Within HSE06@PBE, the (10-10) surface of cinnabar-type mercury selenide (9.8 Å film) is found to have an electron affinity (EA) of 4.43 eV.